r2SCAN meta-GGA run on RuTa (P4/mmm, No. 123) finished: magnetization M = 0.0 μ_B/atom
r2SCAN meta-GGA run on OsRuTi2 (Fm-3m, No. 225) finished: crystallographic density D_x = 11.06 g/cm^3, energy above the convex hull of competing phases = -2 meV atom⁻¹, cohesion energy = 6.77 eV per atom, DOS at the Fermi level = 0.19 per eV per atom